ZnWO4 (P2/c), at 600 K by r²SCAN => κ_lat 2.5 W/m·K, isotopically pure κ_ph 2.5 W/m·K, κ_L at 100 nm grain size 2.3 W/m·K, lattice thermal diffusivity 0.72 mm²/s, ρc_v 3.46 MJ/(m³ K), anharmonic phonon linewidth as a percentage of phonon frequency (weighted by heat capacity) 5.5
Ca3NF3 (Pm-3m), at 300 K by r²SCAN => κ_lat 13 W/m·K, isotopically pure κ_ph 13 W/m·K, κ_L at 100 nm grain size 7.9 W/m·K, lattice thermal diffusivity 5.6 mm²/s, ρc_v 2.32 MJ/(m³ K), anharmonic phonon linewidth as a percentage of phonon frequency (weighted by heat capacity) 2.5
Zn2P2S7 (C2), at 600 K by r²SCAN => lattice contribution to the thermal conductivity parallel to a 2.7 W/m·K, lattice thermal conductivity along [010] 1.8 W/m·K, κ_L along c 2.3 W/m·K
YF3 (P6_3/m), at 300 K by r²SCAN => lattice contribution to the thermal conductivity parallel to a 5.8 W/m·K, lattice thermal conductivity along [010] 5.8 W/m·K, κ_L along c 10 W/m·K
In2CuAgSe4 (I-4), at 300 K by r²SCAN+rVV10 => lattice contribution to the thermal conductivity parallel to a 1.8 W/m·K, lattice thermal conductivity along [010] 1.8 W/m·K, κ_L along c 1.5 W/m·K
AuNa2Sb (Cmcm), at 300 K by r²SCAN+rVV10 => κ_lat 0.92 W/m·K, isotopically pure κ_ph 0.92 W/m·K, κ_L at 100 nm grain size 0.72 W/m·K, lattice thermal diffusivity 0.58 mm²/s, ρc_v 1.60 MJ/(m³ K), anharmonic phonon linewidth as a percentage of phonon frequency (weighted by heat capacity) 5.8
BaFe2Se4O12 (P2/c), at 300 K by r²SCAN+U => lattice contribution to the thermal conductivity parallel to a 1.3 W/m·K, lattice thermal conductivity along [010] 1.6 W/m·K, κ_L along c 1.2 W/m·K
La3AlCrSe7 (P1), at 300 K by r²SCAN+rVV10 => lattice contribution to the thermal conductivity parallel to a 0.76 W/m·K, lattice thermal conductivity along [010] 0.58 W/m·K, κ_L along c 0.59 W/m·K
ordered HfSe0.5S1.5 (P-3m1), at 600 K by r²SCAN+rVV10 => lattice contribution to the thermal conductivity parallel to a 5.6 W/m·K, lattice thermal conductivity along [010] 5.6 W/m·K, κ_L along c 1.3 W/m·K
rock-salt MgTe, at 300 K by r²SCAN+rVV10 => κ_lat 5.2 W/m·K, isotopically pure κ_ph 5.3 W/m·K, κ_L at 100 nm grain size 2.8 W/m·K, lattice thermal diffusivity 3.4 mm²/s, ρc_v 1.53 MJ/(m³ K), anharmonic phonon linewidth as a percentage of phonon frequency (weighted by heat capacity) 7.0
triclinic V2NiO6, at 300 K by r²SCAN+U => lattice contribution to the thermal conductivity parallel to a 6.2 W/m·K, lattice thermal conductivity along [010] 5.5 W/m·K, κ_L along c 5.9 W/m·K
AgTiF6 (P-1), at 300 K by r²SCAN => lattice contribution to the thermal conductivity parallel to a 2.1 W/m·K, lattice thermal conductivity along [010] 1.8 W/m·K, κ_L along c 2.1 W/m·K
ZrTeS2 (P2_1/m), at 600 K by r²SCAN+rVV10 => lattice contribution to the thermal conductivity parallel to a 3.8 W/m·K, lattice thermal conductivity along [010] 5.0 W/m·K, κ_L along c 0.72 W/m·K
Cu2YO4 (C2/c), at 300 K by r²SCAN => κ_lat 18 W/m·K, isotopically pure κ_ph 19 W/m·K, κ_L at 100 nm grain size 10 W/m·K, lattice thermal diffusivity 6.2 mm²/s, ρc_v 2.96 MJ/(m³ K), anharmonic phonon linewidth as a percentage of phonon frequency (weighted by heat capacity) 0.92
chalcopyrite AlAgS2, at 300 K by r²SCAN => κ_lat 1.2 W/m·K, isotopically pure κ_ph 1.2 W/m·K, κ_L at 100 nm grain size 0.96 W/m·K, lattice thermal diffusivity 0.68 mm²/s, ρc_v 1.71 MJ/(m³ K), anharmonic phonon linewidth as a percentage of phonon frequency (weighted by heat capacity) 4.2
Pd3Ta2S8 (Pbam), at 600 K by r²SCAN => κ_lat 6.9 W/m·K, isotopically pure κ_ph 7.0 W/m·K, κ_L at 100 nm grain size 4.5 W/m·K, lattice thermal diffusivity 3.6 mm²/s, ρc_v 1.92 MJ/(m³ K), anharmonic phonon linewidth as a percentage of phonon frequency (weighted by heat capacity) 1.5
CrNiO4 (Cmcm), at 600 K by r²SCAN+U => lattice contribution to the thermal conductivity parallel to a 7.1 W/m·K, lattice thermal conductivity along [010] 5.2 W/m·K, κ_L along c 5.4 W/m·K
MgB2O4 (Pbcn), at 300 K by r²SCAN => lattice contribution to the thermal conductivity parallel to a 3.7 W/m·K, lattice thermal conductivity along [010] 12 W/m·K, κ_L along c 4.2 W/m·K
SnInSe (P-3m1), at 600 K by r²SCAN+rVV10 (remark: metallic, and in good metals electrons carry most of the heat; the lattice part leaves out scattering by electrons, so may be too high) => lattice contribution to the thermal conductivity parallel to a 2.4 W/m·K, lattice thermal conductivity along [010] 2.4 W/m·K, κ_L along c 0.66 W/m·K
HfBa4O6 (R-3c), at 300 K by r²SCAN => lattice contribution to the thermal conductivity parallel to a 2.0 W/m·K, lattice thermal conductivity along [010] 2.0 W/m·K, κ_L along c 3.0 W/m·K
Tl2SiS3 (P-1), at 300 K by r²SCAN+rVV10 => κ_lat 0.45 W/m·K, isotopically pure κ_ph 0.45 W/m·K, κ_L at 100 nm grain size 0.40 W/m·K, lattice thermal diffusivity 0.31 mm²/s, ρc_v 1.44 MJ/(m³ K), anharmonic phonon linewidth as a percentage of phonon frequency (weighted by heat capacity) 6.2
Y2CuP2O (C2/m), at 300 K by r²SCAN => lattice contribution to the thermal conductivity parallel to a 3.2 W/m·K, lattice thermal conductivity along [010] 4.6 W/m·K, κ_L along c 2.9 W/m·K
ordered Mg0.5Cd0.5SnAs2 (I-4), at 300 K by r²SCAN+rVV10 => κ_lat 7.5 W/m·K, isotopically pure κ_ph 7.6 W/m·K, κ_L at 100 nm grain size 3.0 W/m·K, lattice thermal diffusivity 5.3 mm²/s, ρc_v 1.41 MJ/(m³ K), anharmonic phonon linewidth as a percentage of phonon frequency (weighted by heat capacity) 0.98
tetragonal BiOCl (P4/nmm), at 600 K by r²SCAN+rVV10 => lattice contribution to the thermal conductivity parallel to a 2.6 W/m·K, lattice thermal conductivity along [010] 2.6 W/m·K, κ_L along c 0.73 W/m·K